Simulation summary

| Crystal | Space group | System | Theory | Remark | Result |
|---|---|---|---|---|---|
| alpha-quartz SiO2 | P3221 | S–Ga complex (S_O–Ga_Si), global-minimum configuration found for each charge state | DD-r²SCAN | not checked against measurements | relaxation volume in charge state 0 24.3 Å3 |
| HfSiO4 | I41/amd | N–Al complex (N_O–Al_Si), global-minimum configuration found for each charge state | DD-r²SCAN | not checked against measurements | charge-state +3 relaxation volume, Fermi level pinned to the valence band edge 7.7 Å3; defect relaxation volume in charge state +3 at EF = E_CBM 19.3 Å3 |